* C3 Sc4 (I4̄3d): r2SCAN+rVV10 magnetic moment 0.00 μ_B/atom
* N1 Sc3 Sn1 (Pm3̄m): r2SCAN ρ_calc 5.06 g/cm3, formation energy with respect to competing phases -10 meV atom⁻¹, crystal binding energy relative to isolated atoms 5.32 eV per atom, total density of states (TDOS) at EF 0.57 per eV per atom
* Sr3TiNb4O15 (Pc): r2SCAN+rVV10 atomic volume 13.3 Å³/atom
* Mg1 N17 Sc4 Ti11 (P1): r2SCAN magnetic moment 0.00 μ_B/atom
* Ag1 Au1 Sb2 Te4 (C2/c): HSE06 calculated lowest direct bandgap 1.25 eV
* Sr2AlTaO6 (R-3m): HSE06 magnetic moment 0.00 μ_B/atom
* Ag2 Be17 S18 (P4̄m2): HSE06 calculated lowest direct bandgap 2.35 eV, ρ_calc 2.92 g/cm3, formation energy with respect to competing phases 35 meV atom⁻¹
* Hg1 O6 V2 (Pbca): r2SCAN+D4 K0 106 GPa
* Pt2Si (P-62m), (11-21) surface: r2SCAN surface formation energy 1.44 J/m²
* Co2 Fe6 Mn1 (112̄) surface (C2/m): r2SCAN vacuum work function 4.77 eV
* zinc-blende AlSb (211) surface: r2SCAN+rVV10 (remark: may be polar) surface formation energy 1.02 J/m²
* In1 N1 Zr2 (P6₃/mmc): r2SCAN ω_log (r2SCAN) 21.1 meV, clean-limit London penetration depth (r2SCAN) 63 nm, ξ0 (clean limit) 862 nm, λ⟨ω²⟩ (r2SCAN) 371 meV²
* As2 Nb1 (401̄) surface (C2/m): r2SCAN surface formation energy 1.36 J/m²
* Hf1 N5 Sc4 (Immm): the Boltzmann equation for a metal (on r2SCAN's electron-phonon coupling, with PBEsol's spin-orbit correction) electron mean free path λ at 300 K (r2SCAN, with any SOC correction) 16.4 nm, ρph(300 K) from r2SCAN with any SOC correction 12.86 μΩ·cm, r2SCAN resistivity of a square wire of width 8 nm at 300 K, including any spin-orbit correction 27.4 μΩ·cm, Drude momentum relaxation time of electrons at 300 K in r2SCAN, with any spin-orbit coupling correction included 19.0 fs, electrical resistivity anisotropy ratio (max/min) 1.28, e-ph-limited resistivity at 300 K, minimised over current direction 11.75 μΩ·cm
* Ca4 Cr1 O12 V3 (P1̄): r2SCAN+U, with HSE06's ε∞ static εr 64.2
* Ba10Ru6O31 (P31m): r2SCAN ρ_calc 5.11 g/cm3, formation energy with respect to competing phases 25 meV atom⁻¹, crystal binding energy relative to isolated atoms 5.04 eV per atom